DFT results

Within rVV10, MoNbSeTe3 (space group P3m1, #156) (remark: doubtful: two programs disagree under rVV10) is found to have a mean density of states in a window of roughly ±0.2 eV centred on EF of 0.538 states/eV per atom.
Within PBEsol, BiCaBaF (space group P4/nmm, #129) is found to have an average volume per atom of 29 A^3/atom.